Calculations on Fe3Co4Ir in P4/mmm with DFT-r2SCAN yield a magnitude of the Ir quadrupole coupling constant of 39.3 MHz and a highest-frequency Ir NQR line of 19.7 MHz.

With DFT-r2SCAN, we obtain for monoclinic Mg3Pd2Au2 in C2/m, no. 12 a magnitude of the Au quadrupole coupling constant of 169 MHz and a highest-frequency Au NQR line of 87.7 MHz.

Calculations on tetragonal SrRuIrSi2 in I-4m2, no. 119 with DFT-r2SCAN yield a magnitude of the Ru quadrupole coupling constant of 42.6 MHz, a highest-frequency Ru NQR line of 12.8 MHz, a principal EFG component Vzz at the Ir site of 17.6 ×10²¹ V/m², a (Vxx − Vyy)/Vzz at the Ir site of 0.00, a magnitude of the Ir quadrupole coupling constant of 347 MHz and a highest-frequency Ir NQR line of 173 MHz.

With DFT-r2SCAN, we obtain for tetragonal Ti3CoIr2 in P4/mmm, no. 123 a magnitude of the Ir quadrupole coupling constant of 25.6 MHz and a highest-frequency Ir NQR line of 12.8 MHz.